Calculations on a (11-20)-oriented surface of rhombohedral Al3GaInP5 in R3m (3.9 Å slab) with DFT (r2SCAN) yield an electron affinity (EA) of 3.62 eV.